Calculated properties

Crystal & System & Method & Remark & Mean effective coordination number of Lu & Mean bond length of Lu [Å] & Mean Bader charge of Lu [e] & Shortest distance from Lu to Lu [Å] & Shortest distance from Lu to O vacancy [Å] & Mean change in the bond vectors far from the dopants [Å] \\
\hline
freestanding (100)-oriented Hf$_{0.5}$Zr$_{0.5}$O$_{2}$ thin film 6 cation layers thick, cut from the ferroelectric orthorhombic Pca2_1 phase & polar axis c, Hf and Zr in alternate planes, 1×2 cell, bare, doped with 2 Lu for Hf and 1 O vacancy per 51 Å² cell, dopants in the outermost cation layer at the face with the lower vacuum level before doping & r²SCAN+rVV10 & not checked against measurements; the doped film is only metastable & 4.25 & 2.079 & 2.05 & 3.74 & 2.32 & 0.01 \\